Computed values

With r²SCAN+rVV10, we obtain for RuNiGeSi (P2$_1$, no. 4) a B$_0$ of 203 GPa.

With SevenNet-0 (machine-learned potential), we obtain for YScTaNbO$_8$ (C2, no. 5) a B$_0$ of 146 GPa.

Calculations on Zn$_2$Zr$_4$NiPdIn$_2$ (Amm2, no. 38) with SevenNet-l3i5 (machine-learned potential) (remark: doubtful: it relaxed to a cell whose proportions differ from the given one's by over 8%) yield a B$_0$ of 97 GPa.

Calculations on Si$_2$SnGe (P$\bar{4}$m2, no. 115) with GGA-PBEsol yield a B$_0$ of 70 GPa.

Calculations on In$_2$TeSe (R3m, no. 160) with PBE+D4 yield a B$_0$ of 26 GPa.

With PET-OMat-S (machine-learned potential), we obtain for Si$_6$Ge$_3$CSn$_2$ (Cm, no. 8) a B$_0$ of 72 GPa.

With PBE+D3(BJ), we obtain for CdZnCl$_4$ (C2/m, no. 12) a B$_0$ of 24 GPa.

With r²SCAN, we obtain for In$_4$PAs$_3$ (Pm, no. 6) a B$_0$ of 60 GPa.